RbPdCr2O8 (P-3) was studied in r2SCAN shifted to the HSE06 gap, where its calculated absorption onset energy minus bandgap equals 0.08 eV and its E_onset (direct absorption, α = 10/μm) equals 2.09 eV.

Within r2SCAN shifted to the HSE06 gap, ZnCu2O4 (I4_1/a, #88) is found to have a calculated absorption onset energy minus bandgap of 0.34 eV, an E_onset (direct absorption, α = 10/μm) of 2.09 eV, a direct contribution to the absorption coefficient at 589 nm of 11 per μm and an ideal PCE at 0.5 μm absorber thickness (direct transitions only) of 17.4 %.

TcCs2I4Br2 (C2/m, #12) was studied in r2SCAN+rVV10 shifted to the HSE06 gap, where its calculated absorption onset energy minus bandgap equals 0.23 eV, its E_onset (direct absorption, α = 10/μm) equals 2.20 eV, its direct contribution to the absorption coefficient at 589 nm equals 1.6 per μm and its ideal PCE at 0.5 μm absorber thickness (direct transitions only) equals 19.2 %.

CsAuNpTe3 (Cmcm) was studied in r2SCAN+rVV10 shifted to the HSE06 gap, where its calculated absorption onset energy minus bandgap equals 0.45 eV, its E_onset (direct absorption, α = 10/μm) equals 1.64 eV, its direct contribution to the absorption coefficient at 589 nm equals 17 per μm and its ideal PCE at 0.5 μm absorber thickness (direct transitions only) equals 20.5 %.

CaMnCl6 (C2) was studied in r2SCAN+U+rVV10 shifted to the HSE06 gap, where its calculated absorption onset energy minus bandgap equals 0.37 eV, its E_onset (direct absorption, α = 10/μm) equals 2.64 eV, its direct contribution to the absorption coefficient at 589 nm equals 0.00 per μm and its ideal PCE at 0.5 μm absorber thickness (direct transitions only) equals 13.4 %.

Within r2SCAN shifted to the HSE06 gap, LaNpN2Te (Cmcm) is found to have a calculated absorption onset energy minus bandgap of 0.18 eV, an E_onset (direct absorption, α = 10/μm) of 1.25 eV, a direct contribution to the absorption coefficient at 589 nm of 13 per μm and an ideal PCE at 0.5 μm absorber thickness (direct transitions only) of 26.9 %.

Within r2SCAN+rVV10 shifted to the HSE06 gap, GeP2Se6 (R3, #146) is found to have a calculated absorption onset energy minus bandgap of 0.30 eV, an E_onset (direct absorption, α = 10/μm) of 1.68 eV, a direct contribution to the absorption coefficient at 589 nm of 14 per μm and an ideal PCE at 0.5 μm absorber thickness (direct transitions only) of 25.0 %.

Within r2SCAN+rVV10 shifted to the HSE06 gap, InAgTeSe (Cc, #9) is found to have a calculated absorption onset energy minus bandgap of 0.13 eV, an E_onset (direct absorption, α = 10/μm) of 2.16 eV, a direct contribution to the absorption coefficient at 589 nm of 9.1 per μm and an ideal PCE at 0.5 μm absorber thickness (direct transitions only) of 27.5 %.

BeB2C2 (Pmmn, #59) was studied in r2SCAN shifted to the HSE06 gap, where its calculated absorption onset energy minus bandgap equals 0.91 eV, its E_onset (direct absorption, α = 10/μm) equals 2.30 eV, its direct contribution to the absorption coefficient at 589 nm equals 4.8 per μm and its ideal PCE at 0.5 μm absorber thickness (direct transitions only) equals 10.7 %.

Sr5Bi3H (I4/mcm) was studied in r2SCAN+rVV10 shifted to the HSE06 gap, where its calculated absorption onset energy minus bandgap equals 0.53 eV, its E_onset (direct absorption, α = 10/μm) equals 1.65 eV, its direct contribution to the absorption coefficient at 589 nm equals 18 per μm and its ideal PCE at 0.5 μm absorber thickness (direct transitions only) equals 17.7 %.

Within r2SCAN+rVV10 shifted to the HSE06 gap, SnCaSr2S4 (P2/m, #10) is found to have a calculated absorption onset energy minus bandgap of 0.31 eV, an E_onset (direct absorption, α = 10/μm) of 3.37 eV, a direct contribution to the absorption coefficient at 589 nm of 0.00 per μm and an ideal PCE at 0.5 μm absorber thickness (direct transitions only) of 6.9 %.

Within r2SCAN+rVV10 shifted to the HSE06 gap, ordered K2.5Na0.5OBr (Amm2, #38) is found to have a calculated absorption onset energy minus bandgap of 0.06 eV, an E_onset (direct absorption, α = 10/μm) of 5.24 eV, a direct contribution to the absorption coefficient at 589 nm of 0.00 per μm and an ideal PCE at 0.5 μm absorber thickness (direct transitions only) of 10.7 %.

Cu5YS4 (Immm, #71) was studied in r2SCAN shifted to the HSE06 gap, where its calculated absorption onset energy minus bandgap equals 0.03 eV, its E_onset (direct absorption, α = 10/μm) equals 2.36 eV, its direct contribution to the absorption coefficient at 589 nm equals 6.3 per μm and its ideal PCE at 0.5 μm absorber thickness (direct transitions only) equals 31.6 %.

AuAg3F6 (P2_1/c, #14) was studied in r2SCAN shifted to the HSE06 gap, where its calculated absorption onset energy minus bandgap equals 0.09 eV, its E_onset (direct absorption, α = 10/μm) equals 2.38 eV, its direct contribution to the absorption coefficient at 589 nm equals 0.00 per μm and its ideal PCE at 0.5 μm absorber thickness (direct transitions only) equals 17.1 %.

Co11CuO16 (P2/m, #10) was studied in r2SCAN+U shifted to the HSE06 gap, where its calculated absorption onset energy minus bandgap equals 0.16 eV, its E_onset (direct absorption, α = 10/μm) equals 2.43 eV, its direct contribution to the absorption coefficient at 589 nm equals 0.00 per μm and its ideal PCE at 0.5 μm absorber thickness (direct transitions only) equals 16.6 %.

Mg3La2SiP6 (Pnma, #62) was studied in r2SCAN shifted to the HSE06 gap, where its calculated absorption onset energy minus bandgap equals 0.04 eV, its E_onset (direct absorption, α = 10/μm) equals 2.50 eV, its direct contribution to the absorption coefficient at 589 nm equals 8.4 per μm and its ideal PCE at 0.5 μm absorber thickness (direct transitions only) equals 19.4 %.

NpCuTlSe3 (Cmcm, #63) was studied in r2SCAN+rVV10 shifted to the HSE06 gap, where its calculated absorption onset energy minus bandgap equals 0.27 eV, its E_onset (direct absorption, α = 10/μm) equals 1.99 eV, its direct contribution to the absorption coefficient at 589 nm equals 15 per μm and its ideal PCE at 0.5 μm absorber thickness (direct transitions only) equals 23.8 %.

Within r2SCAN+rVV10 shifted to the HSE06 gap, SnY2I2 (R-3m, #166) is found to have a calculated absorption onset energy minus bandgap of 0.58 eV, an E_onset (direct absorption, α = 10/μm) of 0.90 eV, a direct contribution to the absorption coefficient at 589 nm of 20 per μm and an ideal PCE at 0.5 μm absorber thickness (direct transitions only) of 3.9 %.

TlP2 (P2_1/c, #14) was studied in r2SCAN shifted to the HSE06 gap + spin-orbit coupling, where its calculated absorption onset energy minus bandgap equals 0.37 eV, its E_onset (direct absorption, α = 10/μm) equals 1.70 eV, its direct contribution to the absorption coefficient at 589 nm equals 24 per μm and its ideal PCE at 0.5 μm absorber thickness (direct transitions only) equals 11.7 %.

Within r2SCAN+rVV10 shifted to the HSE06 gap, Ag2SnGeSe4 (Pmn21) is found to have a calculated absorption onset energy minus bandgap of 0.19 eV, an E_onset (direct absorption, α = 10/μm) of 1.76 eV, a direct contribution to the absorption coefficient at 589 nm of 21 per μm and an ideal PCE at 0.5 μm absorber thickness (direct transitions only) of 24.8 %.

Within r2SCAN+rVV10 shifted to the HSE06 gap, C19H15NO3S (P-1, #2) is found to have a calculated absorption onset energy minus bandgap of 0.07 eV, an E_onset (direct absorption, α = 10/μm) of 2.67 eV, a direct contribution to the absorption coefficient at 589 nm of 0.00 per μm and an ideal PCE at 0.5 μm absorber thickness (direct transitions only) of 11.5 %.

Within r2SCAN+U shifted to the HSE06 gap, Ni3Mg2O8 (C2/m, #12) is found to have a calculated absorption onset energy minus bandgap of 0.18 eV, an E_onset (direct absorption, α = 10/μm) of 2.92 eV, a direct contribution to the absorption coefficient at 589 nm of 0.00 per μm and an ideal PCE at 0.5 μm absorber thickness (direct transitions only) of 7.2 %.

BiGaAl2Se6 (C2/c) was studied in r2SCAN shifted to the HSE06 gap + spin-orbit coupling, where its calculated absorption onset energy minus bandgap equals 0.01 eV, its E_onset (direct absorption, α = 10/μm) equals 2.19 eV, its direct contribution to the absorption coefficient at 589 nm equals 6.5 per μm and its ideal PCE at 0.5 μm absorber thickness (direct transitions only) equals 22.9 %.

LiSbSeS (Cc, #9) was studied in r2SCAN shifted to the HSE06 gap, where its calculated absorption onset energy minus bandgap equals 0.02 eV, its E_onset (direct absorption, α = 10/μm) equals 0.77 eV, its direct contribution to the absorption coefficient at 589 nm equals 55 per μm and its ideal PCE at 0.5 μm absorber thickness (direct transitions only) equals 5.3 %.

Within r2SCAN shifted to the HSE06 gap, PdLi2NaCl6 (P1, #1) is found to have a calculated absorption onset energy minus bandgap of 0.10 eV, an E_onset (direct absorption, α = 10/μm) of 3.09 eV, a direct contribution to the absorption coefficient at 589 nm of 1.3 per μm and an ideal PCE at 0.5 μm absorber thickness (direct transitions only) of 9.5 %.

InScAg2S4 (I-4, #82) was studied in r2SCAN shifted to the HSE06 gap, where its calculated absorption onset energy minus bandgap equals 0.13 eV, its E_onset (direct absorption, α = 10/μm) equals 3.25 eV, its direct contribution to the absorption coefficient at 589 nm equals 0.00 per μm and its ideal PCE at 0.5 μm absorber thickness (direct transitions only) equals 7.5 %.

Within r2SCAN shifted to the HSE06 gap, ordered Ta0.5Nb0.5IrGe (Pm, #6) is found to have a calculated absorption onset energy minus bandgap of 0.77 eV, an E_onset (direct absorption, α = 10/μm) of 2.46 eV, a direct contribution to the absorption coefficient at 589 nm of 0.31 per μm and an ideal PCE at 0.5 μm absorber thickness (direct transitions only) of 12.3 %.

Within r2SCAN+rVV10 shifted to the HSE06 gap, Rb3Re2OBr10 (I4/mmm) is found to have a calculated absorption onset energy minus bandgap of 0.06 eV and an E_onset (direct absorption, α = 10/μm) of 1.37 eV.

BiLaNa2Te4 (P2/m, #10) was studied in r2SCAN+rVV10 shifted to the HSE06 gap, where its calculated absorption onset energy minus bandgap equals 0.40 eV, its E_onset (direct absorption, α = 10/μm) equals 2.53 eV, its direct contribution to the absorption coefficient at 589 nm equals 0.19 per μm and its ideal PCE at 0.5 μm absorber thickness (direct transitions only) equals 15.0 %.

Within r2SCAN shifted to the HSE06 gap, CuAgBaS2 (Cmme, #67) is found to have a calculated absorption onset energy minus bandgap of 0.52 eV, an E_onset (direct absorption, α = 10/μm) of 3.11 eV, a direct contribution to the absorption coefficient at 589 nm of 0.00 per μm and an ideal PCE at 0.5 μm absorber thickness (direct transitions only) of 9.4 %.

UTeI (Pmmn, #59) was studied in r2SCAN+rVV10 shifted to the HSE06 gap, where its calculated absorption onset energy minus bandgap equals 0.02 eV, its E_onset (direct absorption, α = 10/μm) equals 1.69 eV, its direct contribution to the absorption coefficient at 589 nm equals 19 per μm and its ideal PCE at 0.5 μm absorber thickness (direct transitions only) equals 31.5 %.

Within r2SCAN+rVV10 shifted to the HSE06 gap, AgLaSr2Se4 (P2/m, #10) is found to have a calculated absorption onset energy minus bandgap of 1.16 eV, an E_onset (direct absorption, α = 10/μm) of 3.29 eV, a direct contribution to the absorption coefficient at 589 nm of 0.00 per μm and an ideal PCE at 0.5 μm absorber thickness (direct transitions only) of 4.5 %.